Calculated properties

conversion of one adsorbed H2O2 to 2 adsorbed OH species on the molybdenum (110) surface precovered by N(CH3)2 at an areal density of 4.5 per nm², cell cross-section 1.12 nm^2 / rev-vdW-DF2 (remark: this method missed its lab check on clean surfaces' barriers; the layer rearranges into a higher form than its reference, and a lower one may exist; any barrier to entering the layer is left out; only an estimate, as no saddle converged; the top lies below the separated reactants or products) / energy of the transition state relative to the gas-phase reactant -0.39 eV
the reaction HCOOH* → HCOO* + H* on Ru(10-15) precovered with 2.2 tmm per nm², 1.35 nm² cell, tmm: trimethylenemethane / optB88-vdW//rev-vdW-DF2 (remark: the same calculation in rev-vdW-DF2 missed its lab check on clean surfaces' barriers; the layer has a lower arrangement that the search missed; the barrier may be too high, as the path starts above the reactants' lowest state; counts from the reactant's rearranged layer; the top may be too high, as its layer is in a higher form than the reactant's; the search may have missed a lower arrangement of the layer; any barrier to entering the layer is left out) / energy of the transition state relative to the gas-phase reactant -0.64 eV
the reaction HCOOH* → COOH* + H* on Ir(111) precovered with 1.9 (EtCp) per nm², 1.61 nm² cell / optB88-vdW//rev-vdW-DF2 (remark: the same calculation in rev-vdW-DF2 missed its lab check on clean surfaces' barriers; any barrier to entering the layer is left out) / energy of the transition state relative to the gas-phase reactant -0.10 eV